DFT results

| Crystal | Space group | Case | Functional | Result | observed |
|---|---|---|---|---|---|
| trigonal ScCrTeO6 | P-31c | - | r²SCAN+U | net magnetization 0.00 μB/atom | - |
| rhombohedral Ba3Sc4O9 | R-3m | wavelength: 589 | HSE06 with independent particles | α_HSE06(589 nm) 0 per μm; ion-clamped IPA dielectric constant computed on HSE06 bands 3.87; constringence from HSE06 hybrid-functional bands 38.0 | - |
| orthorhombic Sr5Rh14B10(0 1 0) | Fmmm | - | r2SCAN | surface energy 1.54 J/m^2 | - |
| Na2BSO4F3 | P-1 | - | r²SCAN+rVV10 | bulk modulus B 35 GPa | - |
| AgHg2BS4 | Pmn21 | - | HSE06 | calculated bandgap energy 1.70 eV | - |
| hcp Zn(0001) | - | - | r2SCAN | surface energy 0.39 J/m^2 | surface energy 0.575 J/m² (hcp, single crystal, (0001) face, cleavage) |
| monoclinic Sc5S7(3 1 -1) | C2/m | - | PBEsol | E_vac − E_F 3.76 eV | - |
| Sr15MgGe16O48 | I4mm | no spin | r²SCANh | calculated bandgap energy 2.02 eV | - |
| ScZr3O | Pm-3m | - | r2SCAN | net magnetization 0.00 μB/atom | - |
| 2H-MoTe2 | P63/mmc | - | r²SCAN+D4 | net magnetization 0.00 μB/atom | - |
| rock-salt ScBi | Fm-3m | non-spin-polarized | r2SCAN | ρ_calc 7.77 g/cm³; cohesive energy of the solid 4.00 eV/atom; DOS at the Fermi level 0.154 per eV per atom | - |
| hexagonal La2O2S | P-3m1 | - | HSE06 | calculated smallest direct band-gap energy E_g,dir 4.42 eV; bandgap calculated with spin–orbit coupling (SOC) 4.06 eV | - |
| HfCuGe | Pnma | (013) surface | r2SCAN | surface energy 1.78 J/m^2 | - |
| monoclinic LiTc3As2 | C2/m | - | r2SCAN | net magnetization 0.00 μB/atom | - |
| orthorhombic NiPt5 | Cmmm | - | r2SCAN | maximum local moment m_max 1.23 μ_B; μ_0M_s 0.29 T; absolute spin polarisation at the Fermi level 14 %; energy advantage of parallel spin alignment over the best alternative arrangement 6 meV per magnetic atom | - |
| Sc3AsTe | P21/m | (001) surface | r²SCAN+rVV10 | E_vac − E_F 2.81 eV | - |